Simulation summary

We ran PBEsol on rescaled r²SCAN geometries on decohesion at a (111) layer of phosphorus atoms substituting for silicon in cubic Si in Fd-3m (1.95 P per nm² or 1 per 4 primitive cells of the plane, neutral cell, cut between atomic planes 2.36 Å apart) (remark: not checked against measurements; may depend on the slab's thickness; less certain, as the guest may lift the face's reconstruction) and found that its change in the relaxed work of separation per P atom (its segregation energy from the crystal to the new surface, negative if it embrittles) is -0.72 eV, its relative change in the relaxed work of separation (from the pure crystal's) is -8.0 % and its relaxed work of separation (both faces together) is 2.61 J/m².